At the detailed balance with unit sticking on r2SCAN+rVV10//rev-vdW-DF2 level, adsorbed CH<sub>3</sub>CHCH<sub>2</sub> on Al/Ni-terminated NiAl(110) (remark: the same calculation in rev-vdW-DF2 missed its lab check on binding energies) shows a log10 of the desorption rate constant in s⁻¹ (200 °C) of 11.7, a log10 of the desorption rate constant in s⁻¹ (300 °C) of 12.5 and a log10 of the desorption rate constant in s⁻¹ (400 °C) of 13.1.
According to detailed balance with unit sticking on r2SCAN+rVV10//rev-vdW-DF2, adsorbed MoOCl<sub>2</sub> on Si-terminated tetragonal MoSi<sub>2</sub>(112) (remark: the same calculation in rev-vdW-DF2 missed its lab check on binding energies; some starts fell apart, so it may be short-lived) has a log10 of the desorption rate constant in s⁻¹ (200 °C) of -26.2, a log10 of the desorption rate constant in s⁻¹ (300 °C) of -18.4 and a log10 of the desorption rate constant in s⁻¹ (400 °C) of -12.9.
According to detailed balance with unit sticking on rev-vdW-DF2, cyclic C(CH<sub>2</sub>CH<sub>3</sub>)CH<sub>2</sub>CH<sub>2</sub>CH<sub>2</sub>CH adsorbed on the Ni(111) surface (remark: this method missed its lab check on binding energies) has a log10 of the desorption rate constant in s⁻¹ (200 °C) of 6.4, a log10 of the desorption rate constant in s⁻¹ (300 °C) of 8.4 and a log10 of the desorption rate constant in s⁻¹ (400 °C) of 9.8.
According to detailed balance with unit sticking on optB88-vdW//rev-vdW-DF2, Al(CH3CH(CH2)CH3)2Cl adsorbed on Al/Sc-terminated Al3Sc(111) (remark: the same calculation in rev-vdW-DF2 missed its lab check on binding energies) has a log10 of the desorption rate constant in s⁻¹ (200 °C) of -2.0, a log10 of the desorption rate constant in s⁻¹ (300 °C) of 1.6 and a log10 of the desorption rate constant in s⁻¹ (400 °C) of 4.1.
According to detailed balance with unit sticking on optB88-vdW//rev-vdW-DF2, NH3 adsorbed on Al-terminated θ-CuAl2(001) (remark: the same calculation in rev-vdW-DF2 missed its lab check on binding energies) has a log10 of the desorption rate constant in s⁻¹ (200 °C) of 6.7, a log10 of the desorption rate constant in s⁻¹ (300 °C) of 8.2 and a log10 of the desorption rate constant in s⁻¹ (400 °C) of 9.2.
At the detailed balance with unit sticking on optB88-vdW//rev-vdW-DF2 level, surface-bound HF on silicon-terminated NiSi<sub>2</sub>(111) (remark: the same calculation in rev-vdW-DF2 missed its lab check on binding energies) shows a log10 of the desorption rate constant in s⁻¹ (200 °C) of 11.8, a log10 of the desorption rate constant in s⁻¹ (300 °C) of 12.0 and a log10 of the desorption rate constant in s⁻¹ (400 °C) of 12.2.
According to detailed balance with unit sticking on RPBE//rev-vdW-DF2, SiHF3 adsorbed on Co/Si-terminated CoSi(100) (remark: the same calculation in rev-vdW-DF2 missed its lab check on binding energies) has a log10 of the desorption rate constant in s⁻¹ (200 °C) of 10.2, a log10 of the desorption rate constant in s⁻¹ (300 °C) of 11.2 and a log10 of the desorption rate constant in s⁻¹ (400 °C) of 11.9.
At the detailed balance with unit sticking on rev-vdW-DF2 level, adsorbed SiH<sub>3</sub>Br on the Si termination of C49-TiSi<sub>2</sub>(021) (indexed with a < c < b) (remark: this method missed its lab check on binding energies; some starts fell apart, so it may be short-lived) shows a log10 of the desorption rate constant in s⁻¹ (200 °C) of 13.0, a log10 of the desorption rate constant in s⁻¹ (300 °C) of 13.4 and a log10 of the desorption rate constant in s⁻¹ (400 °C) of 13.8.